Computed values

ordered Cd₀.₂Zn₀.₈Se (space group I4̄m2) by Stillinger-Weber (force field) => volume 24 Å³/atom
KLaTi2O6 (space group Amm2) by PET-MAD-S 1.6 (machine-learned potential) => volume 12 Å³/atom
ordered W₀.₅Mo₀.₅ (space group Ama2), under uniaxial strain of -1.2% in the [010] direction by EAM (force field) => volume 16 Å³/atom
BaCaTi2O6 (space group I4mm) by MACE-MPA-0+D3(BJ) (machine-learned potential) (remark: doubtful: it relaxed to a cell whose proportions differ from the given one's by over 8%) => volume 12 Å³/atom
TaMoN₂ (space group P3̄m1), (101̄0)-plane biaxial strain: +0.8% by PET-OMAD-S (machine-learned potential) => volume 10 Å³/atom
ordered Sc₀.₇₅In₀.₂₅N (space group Cmmm), (001)-plane biaxial strain: -2.4% by PET-OMat-S (machine-learned potential) => volume 11 Å³/atom
CrMoN₂ (space group P3̄m1), ordered P3̄m1 structure with 62% unlike-atom pairs by SevenNet-l3i5 (machine-learned potential) (remark: doubtful: the cells may differ in a second way, such as a distortion that only some of them made, so their differences needn't come from the stated change) => volume 9 Å³/atom
Cs₂InNiF₆ (space group Fm3̄m) by PBE+U => volume 18 Å³/atom